## ScNi2Sb (space group P63/mmc), (10-10) surface, 7.2 Å film
HSE results
work function: 3.64 eV

## monoclinic CuI2Br (space group P21/m, #11), (001) facet, t_film = 10.3 Å
v2-sregTM results
work function: 5.49 eV

## monoclinic In3Ag8 (space group C2/m, #12), (110) facet, t_film = 11.2 Å
r²SCAN results
work function: 4.04 eV

## orthorhombic GaCu2Y2 (space group Cmmm, #65), (110) facet, t_film = 3.9 Å
r²SCAN results
work function: 3.02 eV